crystal	symmetry	system	theory	remark	result
LaSe2(100) slab	Immm, orthorhombic	d_slab = 8.6 Å	r2SCAN	-	average nearest-neighbor distance 2.704 Å; z_max − z_min of the slab's atomic positions 6.917 Å; closest atom–atom distance 2.380 Å
Pd2Te2SeS	P3m1, trigonal	2D sheet, 1-layer-thick film	r2SCAN+D3(BJ)	-	average nearest-neighbor distance 2.559 Å; thickness t measured between outermost atomic centres 7.694 Å; lattice parameter along the a axis 3.821 Å
PtPd4Bi(100) slab	C2/m, monoclinic	d_slab = 9.3 Å	r2SCAN	-	average nearest-neighbor distance 2.763 Å; z_max − z_min of the slab's atomic positions 7.185 Å; closest atom–atom distance 2.717 Å
Mn2FeAl3(110) slab	P4/mmm, tetragonal	d_slab = 8.0 Å	PBEsol	-	average nearest-neighbor distance 2.493 Å; z_max − z_min of the slab's atomic positions 6.365 Å; closest atom–atom distance 2.447 Å
MnPtGe(11-20) slab	P-6m2, hexagonal	d_slab = 10.6 Å	PBEsol	-	average nearest-neighbor distance 2.538 Å; z_max − z_min of the slab's atomic positions 9.015 Å; closest atom–atom distance 2.446 Å
Ti2MoMn3(110) slab	P4/mmm, tetragonal	d_slab = 6.2 Å	PBEsol	-	average nearest-neighbor distance 2.494 Å; z_max − z_min of the slab's atomic positions 4.316 Å; closest atom–atom distance 2.421 Å
HfPt2Cu(100) slab	I4/mmm, tetragonal	d_slab = 7.9 Å	r2SCAN	-	average nearest-neighbor distance 2.741 Å; z_max − z_min of the slab's atomic positions 6.122 Å; closest atom–atom distance 2.695 Å
WSeTe	C2/m, monoclinic	2D sheet, 4-layer stack	r2SCAN+D3(BJ)	-	average nearest-neighbor distance 2.614 Å; thickness t measured between outermost atomic centres 24.24 Å; avg. interlayer spacing 6.836 Å
Ag2PdCoF6(110) slab	P-1, triclinic	d_slab = 6.4 Å	PBEsol	-	average nearest-neighbor distance 1.999 Å; z_max − z_min of the slab's atomic positions 5.940 Å; closest atom–atom distance 1.804 Å
Sc3FeC4(010) slab	Immm, orthorhombic	d_slab = 10.8 Å	r2SCAN	-	average nearest-neighbor distance 1.829 Å; z_max − z_min of the slab's atomic positions 9.790 Å; closest atom–atom distance 1.332 Å
Ti2ZnN	-	(10-10) film, about 13 Å thick, with Hf for the outermost Ti	PBEsol	-	average nearest-neighbor distance 2.200 Å; thickness t measured between outermost atomic centres 11.68 Å; separation between a replacement atom and the closest atom in the rest of the thin film 2.130 Å
Rb2NbO3F(100) slab	I4mm, tetragonal	d_slab = 8.0 Å	HSE06	-	average nearest-neighbor distance 2.197 Å; z_max − z_min of the slab's atomic positions 6.503 Å; closest atom–atom distance 1.774 Å
NbNiGe(100) slab	Pnma, orthorhombic	d_slab = 9.4 Å	r2SCAN	-	average nearest-neighbor distance 2.434 Å; z_max − z_min of the slab's atomic positions 9.092 Å; closest atom–atom distance 2.282 Å
Ca8Rh(111) slab	Fm-3m, cubic	d_slab = 12.7 Å	r2SCAN	-	average nearest-neighbor distance 2.994 Å; z_max − z_min of the slab's atomic positions 9.538 Å; closest atom–atom distance 2.709 Å
MgCoAs	Pnma	(010) surface, 3.9 Å film	r2SCAN	-	average nearest-neighbor distance 2.388 Å; z_max − z_min of the slab's atomic positions 2.196 Å; closest atom–atom distance 2.252 Å
GdSeO3Cl(010) slab	Pnma, orthorhombic	d_slab = 3.5 Å	PBEsol	-	average nearest-neighbor distance 1.974 Å; z_max − z_min of the slab's atomic positions 2.569 Å; closest atom–atom distance 1.713 Å
MgCd2Se3	C2/m	(100) surface, 11.8 Å film	HSE06	-	average nearest-neighbor distance 2.621 Å; z_max − z_min of the slab's atomic positions 10.77 Å; closest atom–atom distance 2.469 Å
Hf6C3N2O(100) slab	C2/m, monoclinic	d_slab = 20.5 Å	r2SCAN	-	average nearest-neighbor distance 2.228 Å; z_max − z_min of the slab's atomic positions 18.43 Å; closest atom–atom distance 2.122 Å
TiNb2CN2(110) slab	I4/mmm, tetragonal	d_slab = 8.7 Å	r2SCAN	-	average nearest-neighbor distance 2.126 Å; z_max − z_min of the slab's atomic positions 6.802 Å; closest atom–atom distance 2.094 Å
Ir4Rh(10-11) slab	R-3m, rhombohedral	d_slab = 9.3 Å	r2SCAN	-	average nearest-neighbor distance 2.627 Å; z_max − z_min of the slab's atomic positions 8.527 Å; closest atom–atom distance 2.592 Å
Fe4Pd5(100) slab	I4/mmm, tetragonal	d_slab = 8.0 Å	PBEsol	-	average nearest-neighbor distance 2.517 Å; z_max − z_min of the slab's atomic positions 6.667 Å; closest atom–atom distance 2.353 Å
TiTa4Mn5(110) slab	P4/mmm, tetragonal	d_slab = 4.3 Å	PBEsol	-	average nearest-neighbor distance 2.448 Å; z_max − z_min of the slab's atomic positions 2.207 Å; closest atom–atom distance 2.431 Å
HfSeTe	P-3m1, trigonal	2D sheet, 3-layer stack	r2SCAN+D3(BJ)	-	average nearest-neighbor distance 2.736 Å; thickness t measured between outermost atomic centres 16.34 Å; avg. interlayer spacing 6.527 Å
Pd3S	Cmcm	(100) surface, 7.3 Å film	r2SCAN	-	average nearest-neighbor distance 2.272 Å; z_max − z_min of the slab's atomic positions 6.229 Å; closest atom–atom distance 2.237 Å
Ca4Pt2Pd(0001) slab	R-3m, rhombohedral	d_slab = 7.9 Å	r2SCAN	-	average nearest-neighbor distance 2.975 Å; z_max − z_min of the slab's atomic positions 6.045 Å; closest atom–atom distance 2.944 Å
Sr2Ag(101) slab	I4/mcm, tetragonal	d_slab = 15.8 Å	r2SCAN	-	average nearest-neighbor distance 3.205 Å; z_max − z_min of the slab's atomic positions 14.19 Å; closest atom–atom distance 2.975 Å
V4CrMn3	P4/mmm	(110) surface, 8.0 Å film	r2SCAN	-	average nearest-neighbor distance 2.407 Å; z_max − z_min of the slab's atomic positions 6.087 Å; closest atom–atom distance 2.344 Å
Au4In2Sb(10-11) slab	R-3m, rhombohedral	d_slab = 15.6 Å	r2SCAN	-	average nearest-neighbor distance 2.769 Å; z_max − z_min of the slab's atomic positions 14.35 Å; closest atom–atom distance 2.685 Å
Zr2MnRh	-	(110) film, about 11 Å thick, with Fe for the outermost Mn	PBEsol	-	average nearest-neighbor distance 2.664 Å; thickness t measured between outermost atomic centres 9.097 Å; separation between a replacement atom and the closest atom in the rest of the thin film 2.504 Å
SrRh2As2	P21/c	(110) surface, 7.8 Å film	r2SCAN	-	average nearest-neighbor distance 2.545 Å; z_max − z_min of the slab's atomic positions 6.611 Å; closest atom–atom distance 2.342 Å
CrRh2(10-10) slab	P6_3/mmc, hexagonal	d_slab = 6.9 Å	PBEsol	doubtful	average nearest-neighbor distance 2.455 Å; z_max − z_min of the slab's atomic positions 5.813 Å; closest atom–atom distance 2.421 Å
Zr2AuGe2(100) slab	P4/mbm, tetragonal	d_slab = 10.2 Å	r2SCAN	-	average nearest-neighbor distance 2.637 Å; z_max − z_min of the slab's atomic positions 8.838 Å; closest atom–atom distance 2.480 Å